First-principles data

Within r²SCAN, a statistically disordered mixed crystal of Mg0.5Tb0.5S (Fm-3m, no. 225) is found to have a mean nearest-neighbour Mg–S distance of 2.65 Å and a mean nearest-neighbour Tb–S distance of 2.76 Å.

Within r²SCAN+rVV10, a statistically disordered mixed crystal of AgAl(Te0.25S0.75)2 (I-42d, no. 122) is found to have a mean nearest-neighbour Ag–Te distance of 2.77 Å, a mean nearest-neighbour Ag–S distance of 2.57 Å, a mean nearest-neighbour Al–Te distance of 2.58 Å and a mean nearest-neighbour Al–S distance of 2.27 Å.

Within r²SCAN, a random alloy of Al0.25Sc0.75B2 (P6/mmm) is found to have a mean nearest-neighbour Al–B distance of 2.49 Å and a mean nearest-neighbour Sc–B distance of 2.50 Å.

Within r²SCAN, a random alloy of Hf3Ge0.5Si1.5 (P4/mbm) is found to have a mean nearest-neighbour Hf–Ge distance of 2.79 Å, a mean nearest-neighbour Hf–Si distance of 2.77 Å, an average NN distance d(Ge–Ge) of 2.57 Å, a mean nearest-neighbour Ge–Si distance of 2.52 Å and an average NN distance d(Si–Si) of 2.46 Å.

A statistically disordered mixed crystal of Ti2In0.5Ga0.5N (P63/mmc, no. 194) was studied in r²SCAN, where its mean nearest-neighbour Ti–In distance equals 2.89 Å, its mean nearest-neighbour Ti–Ga distance equals 2.86 Å, its average NN distance d(In–In) equals 3.07 Å, its mean nearest-neighbour In–Ga distance equals 3.03 Å and its average NN distance d(Ga–Ga) equals 2.99 Å.

Within r²SCAN, a random alloy of Nb0.5Sb1.5O5 (C2/c) is found to have a mean nearest-neighbour Nb–O distance of 2.01 Å and a mean nearest-neighbour Sb–O distance of 2.00 Å.

A random alloy of Ga0.867Au0.133Sb (F-43m) was studied in r²SCAN+rVV10 (remark: Its Au was calculated without spin, though such an ion may have a moment. In our three tests the state with spin was the lower, so these values may be a wrong state's), where its mean nearest-neighbour Ga–Sb distance equals 2.64 Å and its mean nearest-neighbour Au–Sb distance equals 2.65 Å.

Within r²SCAN+U, a statistically disordered mixed crystal of Co0.25Zn0.75PtF6 (R-3, no. 148) is found to have a mean nearest-neighbour Co–F distance of 2.02 Å and a mean nearest-neighbour Zn–F distance of 2.02 Å.

A random alloy of V0.5W0.5B (Cmcm) was studied in r²SCAN, where its mean nearest-neighbour V–B distance equals 2.29 Å and its mean nearest-neighbour W–B distance equals 2.32 Å.

A statistically disordered mixed crystal of InN0.932Sb0.068 (P63mc, no. 186) was studied in r²SCAN, where its mean nearest-neighbour In–N distance equals 2.18 Å and its mean nearest-neighbour In–Sb distance equals 2.67 Å.

A statistically disordered mixed crystal of Bi2Te2Se0.4S0.6 (R-3m, no. 166) was studied in r²SCAN+rVV10, where its mean nearest-neighbour Bi–Se distance equals 3.07 Å and its mean nearest-neighbour Bi–S distance equals 3.02 Å.

A random alloy of Mo0.974Si0.026S2 (R3m) was studied in r²SCAN+rVV10 (remark: The semilocal gap was 0.09 eV narrower at other k-points than at the end members' valleys, so the gap is too wide by about that), where its mean nearest-neighbour Mo–S distance equals 2.40 Å and its mean nearest-neighbour Si–S distance equals 2.33 Å.

A statistically disordered mixed crystal of Sn(Se0.7405Te0.2595)2 (P-3m1, no. 164) was studied in r²SCAN+rVV10, where its mean nearest-neighbour Sn–Se distance equals 2.73 Å and its mean nearest-neighbour Sn–Te distance equals 2.91 Å.

A statistically disordered mixed crystal of Sr0.917Ca0.083Ta2O6 (Pnma, no. 62) was studied in r²SCAN, where its mean nearest-neighbour Sr–O distance equals 2.60 Å and its mean nearest-neighbour Ca–O distance equals 2.54 Å.

Within r²SCAN+U, a statistically disordered mixed crystal of Ni1.5Zn1.5V2O8 (Cmce, no. 64) is found to have a mean nearest-neighbour Ni–O distance of 2.06 Å and a mean nearest-neighbour Zn–O distance of 2.09 Å.

A statistically disordered mixed crystal of (Gd0.875Y0.125)2WO6 (P212121, no. 19) was studied in r²SCAN, where its mean nearest-neighbour Gd–O distance equals 2.37 Å and its mean nearest-neighbour Y–O distance equals 2.34 Å.